According to r2SCAN, Al3 Co2 Cu3 in Pmmm (remark: doubtful) has a lowest ω_opt(Γ) (< 0 if imaginary) of 106.2 cm^-1.

According to LDA, YCo2Sb2 in I4/mmm has a lowest ω_opt(Γ) (< 0 if imaginary) of 66.91 cm^-1.

At the BLYP level, Li1 Nb1 Rh1 Tl1 in F4̄3m shows a lowest ω_opt(Γ) (< 0 if imaginary) of 132.7 cm^-1.

At the MACE-MPA-0 (machine-learned potential) level, Co1 Mn14 Ru1 in P4/mmm shows a lowest ω_opt(Γ) (< 0 if imaginary) of -31.13 cm^-1.

At the HSE06 level, B4 Nb1 in Immm shows a lowest ω_opt(Γ) (< 0 if imaginary) of 316.5 cm^-1.

At the r2SCAN level, MgPt5Al4 in P4/mmm shows a lowest ω_opt(Γ) (< 0 if imaginary) of 42.67 cm^-1.

According to MACE-MPA-0 (machine-learned potential), Au1 Ba2 Sc1 Se6 in Fm3̄m has a lowest ω_opt(Γ) (< 0 if imaginary) of -59.88 cm^-1.

According to PET-MAD-S 1.6 (machine-learned potential), KCd2Hg2P3 in R-3m has a lowest ω_opt(Γ) (< 0 if imaginary) of 29.49 cm^-1.

According to rVV10, C₃H₅AuFN in P2₁/m has a lowest ω_opt(Γ) (< 0 if imaginary) of 30.67 cm^-1.

According to PBEsol, ScAuGa in P-6m2 has a lowest ω_opt(Γ) (< 0 if imaginary) of 87.88 cm^-1, a reflectance at 589 nm of 47.47 %, a refractive index at 589 nm of 2.531, an absorption index k at 589 nm of 2.608 and an absorption index k at 193 nm of 2.253.

At the rVV10 level, C₁₂H₁₄N₂O₂Te₄ in P2₁/c shows a lowest ω_opt(Γ) (< 0 if imaginary) of 20.77 cm^-1.

At the r2SCAN level, Nb3 Ta5 in Im3̄m shows a lowest ω_opt(Γ) (< 0 if imaginary) of 97.66 cm^-1.